Calculated properties

We ran PET-OMAD-S (machine-learned potential) on a Sb-for-Ge substitution in Si4GeC3 (Cmm2, #35) (at a (110) biaxial strain of -3% (ordered structure's axes), site fraction 1/4) and found that its substitution energy E_sub is 2.11 eV.
We ran r²SCAN on a neutral P-on-Sb antisite (site 2 of 2) in In4PAsSb2 (R3m) (32-atom cell, from the pure elements) (remark: doubtful: it includes the strain energy of another functional's geometry) and found that its defect formation energy is -0.31 eV.